Calculated properties

* Cu2Ge2SSe3 (Cmmm): PET-OMat-S (machine-learned potential) incompressibility 74 GPa
* ScZrP2 (R-3m): MACE-MPA-0 (machine-learned potential) incompressibility 109 GPa
* monoclinic Al<sub>2</sub>Ga<sub>4</sub>AsSb<sub>5</sub> (C2): MACE-MPA-0 (machine-learned potential) incompressibility 51 GPa
* tetragonal CrRaS<sub>2</sub> (P4/nmm): LDA incompressibility 61 GPa
* orthorhombic Pt<sub>4</sub>ZrHfTi<sub>2</sub>La<sub>2</sub> (C222), at the lattice parameters of La<sub>2</sub>Sc<sub>2</sub>HfZrPt<sub>4</sub>: r2SCAN incompressibility 100 GPa
* cubic CdCa<sub>3</sub>O (Pm-3m): PET-OMat-S (machine-learned potential) incompressibility 45 GPa
* Cs2BaZn2S4 (C2/m): SevenNet-0+D3(BJ) (machine-learned potential) incompressibility 24 GPa
* rhombohedral Tl<sub>3</sub>Pd<sub>4</sub> (R-3): PBEsol incompressibility 110 GPa
* cubic Ni<sub>2</sub>Nb (Fd-3m): PET-OMat-S (machine-learned potential) incompressibility 198 GPa
* tetragonal PdOsSc<sub>2</sub> (P4/mmm): PBEsol incompressibility 149 GPa
* hexagonal Pt<sub>7</sub>Fe<sub>2</sub> (P-62m): PET-OMat-S (machine-learned potential) incompressibility 213 GPa
* FePtNi4 (Cmmm): EAM (force field) incompressibility 189 GPa